Within r²SCAN, ZnPt(CN)4 (space group P42/mcm) is found to have a strain ε of the best symmetry-retaining coincidence lattice with Ge(001) of 5.9 %.